DFT results

With r2SCAN with independent particles and HSE06's gap, at long wavelengths, we obtain for LiNbO2 [P63/mmc] an IPA birefringence Δn(0) in the static limit of 0.954 and a static refractive index in the independent-particle approximation of 2.79.